1. amorphous C61Si39 at 2.772 g/cm³: r2SCAN+rVV10 (remark: a learned potential made the glass) Young's modulus (Y) 286.541 GPa, mean nearest-neighbour bond distance 1.841 angstrom, formation energy per atom 0.356 eV per atom, pressure P -5.305 GPa
2. non-crystalline Si$_{0.877}$C$_{0.123}$:H (35 at.% H, mass density 2.213 g cm⁻³): r2SCAN+rVV10 (remark: a learned potential made the glass) Young's modulus (Y) 92.710 GPa, ⟨CN⟩ 4.031, mean nearest-neighbour bond distance 2.285 angstrom, formation energy per atom 0.153 eV per atom, pressure P 6.296 GPa
3. non-crystalline Si$_{0.324}$C$_{0.676}$:H (32 at.% H, mass density 2.333 g cm⁻³): r2SCAN+rVV10 (remark: a learned potential made the glass) Young's modulus (Y) 182.657 GPa, mean nearest-neighbour bond distance 1.805 angstrom, formation energy per atom 0.123 eV per atom, pressure P 2.622 GPa
4. amorphous C0.45Si0.26H0.22N0.07 (mass density 2.226 g cm⁻³): r2SCAN+rVV10 (remark: a learned potential made the glass) Young's modulus (Y) 151.777 GPa, ⟨CN⟩ 3.599, mean nearest-neighbour bond distance 1.776 angstrom, formation energy per atom 0.093 eV per atom, pressure P -1.042 GPa
5. non-crystalline SiC$_{15.667}$ (mass density 2.103 g cm⁻³): r2SCAN+rVV10 (remark: a learned potential made the glass) Young's modulus (Y) 219.919 GPa, ⟨CN⟩ 3.084, mean nearest-neighbour bond distance 1.506 angstrom, formation energy per atom 0.600 eV per atom, pressure P -3.411 GPa
6. non-crystalline SiC$_{1.231}$N$_{0.333}$ (mass density 2.506 g cm⁻³): r2SCAN+rVV10 (remark: a learned potential made the glass) Young's modulus (Y) 203.699 GPa, ⟨CN⟩ 3.510, mean nearest-neighbour bond distance 1.811 angstrom, formation energy per atom 0.173 eV per atom, pressure P -5.259 GPa
7. non-crystalline Si$_{0.215}$B$_{0.785}$:H (21 at.% H, mass density 2.170 g cm⁻³): r2SCAN+rVV10 (remark: a learned potential made the glass) Young's modulus (Y) 168.998 GPa, ⟨CN⟩ 5.556, mean nearest-neighbour bond distance 1.869 angstrom, formation energy per atom 0.169 eV per atom, pressure P 2.979 GPa
8. non-crystalline C:H (48 at.% H, mass density 1.579 g cm⁻³): r2SCAN+rVV10 (remark: a learned potential made the glass) Young's modulus (Y) 55.538 GPa, ⟨CN⟩ 3.391, mean nearest-neighbour bond distance 1.470 angstrom, formation energy per atom 0.067 eV per atom, pressure P 4.200 GPa
9. amorphous Si56H44 at 1.968 g/cm³: r2SCAN+rVV10 (remark: a learned potential made the glass) Young's modulus (Y) 65.313 GPa, ⟨CN⟩ 3.992, mean nearest-neighbour bond distance 2.326 angstrom, formation energy per atom 0.185 eV per atom, pressure P 3.776 GPa
10. non-crystalline Si$_{0.116}$B$_{0.663}$N$_{0.221}$:H (14 at.% H, mass density 2.378 g cm⁻³): r2SCAN+rVV10 (remark: a learned potential made the glass) Young's modulus (Y) 244.285 GPa, ⟨CN⟩ 4.626, mean nearest-neighbour bond distance 1.739 angstrom, formation energy per atom -0.224 eV per atom, pressure P 3.370 GPa
11. non-crystalline Si$_{0.782}$B$_{0.08}$N$_{0.138}$:H (13 at.% H, mass density 2.071 g cm⁻³): r2SCAN+rVV10 (remark: a learned potential made the glass) Young's modulus (Y) 94.181 GPa, ⟨CN⟩ 3.787, mean nearest-neighbour bond distance 2.202 angstrom, formation energy per atom 0.038 eV per atom, pressure P -2.553 GPa
12. non-crystalline Si$_{0.533}$C$_{0.467}$:H (40 at.% H, mass density 1.766 g cm⁻³): r2SCAN+rVV10 (remark: a learned potential made the glass) Young's modulus (Y) 69.077 GPa, mean nearest-neighbour bond distance 1.895 angstrom, formation energy per atom 0.011 eV per atom, pressure P -1.839 GPa
13. non-crystalline B-N-C (29 at.% N and 25 at.% C, balance B, mass density 2.186 g cm⁻³): r2SCAN+rVV10 (remark: a learned potential made the glass) Young's modulus (Y) 217.563 GPa, ⟨CN⟩ 3.213, mean nearest-neighbour bond distance 1.508 angstrom, formation energy per atom -0.330 eV per atom, pressure P -1.511 GPa
14. non-crystalline C:H (6 at.% H, mass density 3.468 g cm⁻³): r2SCAN+rVV10 (remark: a learned potential made the glass) Young's modulus (Y) 975.291 GPa, ⟨CN⟩ 3.900, mean nearest-neighbour bond distance 1.508 angstrom, formation energy per atom 0.596 eV per atom, pressure P 36.528 GPa
15. amorphous B40H40C20 at 1.297 g/cm³: r2SCAN+rVV10 (remark: a learned potential made the glass) Young's modulus (Y) 50.823 GPa, ⟨CN⟩ 4.712, mean nearest-neighbour bond distance 1.704 angstrom, formation energy per atom 0.043 eV per atom, pressure P -1.085 GPa
16. non-crystalline Si$_{0.573}$N$_{0.427}$:H (11 at.% H, mass density 2.671 g cm⁻³): r2SCAN+rVV10 (remark: a learned potential made the glass) Young's modulus (Y) 179.874 GPa, mean nearest-neighbour bond distance 1.910 angstrom, formation energy per atom -0.602 eV per atom, pressure P -0.716 GPa
17. amorphous C73H14Si13 at 2.051 g/cm³: r2SCAN+rVV10 (remark: a learned potential made the glass) Young's modulus (Y) 163.209 GPa, ⟨CN⟩ 3.293, mean nearest-neighbour bond distance 1.605 angstrom, formation energy per atom 0.379 eV per atom, pressure P 0.632 GPa
18. non-crystalline Si$_{0.663}$C$_{0.337}$:H (11 at.% H, mass density 2.535 g cm⁻³): r2SCAN+rVV10 (remark: a learned potential made the glass) Young's modulus (Y) 167.200 GPa, mean nearest-neighbour bond distance 2.058 angstrom, formation energy per atom 0.195 eV per atom, pressure P -0.898 GPa
19. non-crystalline SiB$_{0.821}$N$_{0.744}$ (mass density 2.064 g cm⁻³): r2SCAN+rVV10 (remark: a learned potential made the glass) Young's modulus (Y) 116.141 GPa, mean nearest-neighbour bond distance 1.881 angstrom, formation energy per atom -0.303 eV per atom, pressure P -3.259 GPa
20. non-crystalline SiC$_{0.769}$N$_{0.154}$ (mass density 2.439 g cm⁻³): r2SCAN+rVV10 (remark: a learned potential made the glass) Young's modulus (Y) 198.319 GPa, mean nearest-neighbour bond distance 1.942 angstrom, formation energy per atom 0.115 eV per atom, pressure P -10.581 GPa
21. non-crystalline C:H (42 at.% H, mass density 2.043 g cm⁻³): r2SCAN+rVV10 (remark: a learned potential made the glass) Young's modulus (Y) 192.360 GPa, ⟨CN⟩ 3.504, mean nearest-neighbour bond distance 1.486 angstrom, formation energy per atom 0.184 eV per atom, pressure P 11.391 GPa